Simulation summary

| Formula | Case | Theory | Remark | Result |
|---|---|---|---|---|
| gaseous Zr(NH2) | name: amidozirconium | binary-encounter-Bethe (BEB) theory on G0W0 levels//ωB97X-D3(BJ) | not checked against measurements; a ground state's spin is unsure | total electron-impact ionization cross section at 8 eV 1.55 Å²; total electron-impact ionization cross section at 10 eV 3.07 Å²; total electron-impact ionization cross section at 12 eV 4.41 Å²; total electron-impact ionization cross section at 15 eV 6.00 Å²; total electron-impact ionization cross section at 20 eV 7.87 Å²; total electron-impact ionization cross section at 30 eV 9.64 Å² |
| gaseous Er2(C2H12B2N)6 (C2H12B2N has SMILES [BH3-][N+]([BH3-])(C)C) | from the crystal with space group Pna21, 4 formula units per primitive cell, an ordered model of a disordered crystal | rev-vdW-DF2 | - | total dipole moment μ_tot 0.00 D; average Er-B bond distance 2.700 angstrom |